Calculated properties

Compound, Symmetry, System, Theory, Result
NiAg4Sn4, P-6m2, "(11-22) surface, slab: large", RPBE, ΔE_H (RPBE) -0.01 eV; ΔE_CO* (RPBE) -1.06 eV; DFT-RPBE adsorption energy of atomic hydrogen minus that of CO 1.05 eV
InAl4N5, P2_1, -, r2SCAN meta-GGA, mass per unit volume 4.31 g cm⁻³; energy above the convex hull of competing phases 18 meV per atom; cohesive energy (E_coh) 5.38 eV atom⁻¹